Computed values

Q: What does r²SCAN+rVV10 give for rhombohedral Ge3La2S6 (No. 160)?
A: The lowest optical phonon at the zone centre (negative if imaginary) is 29.17 cm⁻¹.

Task: estimate the PET-MAD-S 1.6 (machine-learned potential) result for MgGaTlSe2Te2 (C2) (+3% shear strain between [001] and [010]).
Answer: energy relative to the unstrained cell 1.865 meV/atom and shear stress 0.645 GPa

Q: What does PET-OMat-S (machine-learned potential) give for monoclinic InPS (No. 11)?
A: The bulk modulus is 56 GPa.

Task: estimate the HSE result for kotulskite (PdTe) ((0001) in-plane biaxial strain of +0.5%).
Answer: density of states within about 0.2 eV of the Fermi level 0.395 states/eV per atom, mean Fermi velocity 6.848 10⁵ m/s, energy relative to the unstrained cell 0.611 meV/atom and mean in-plane stress, positive in tension 0.902 GPa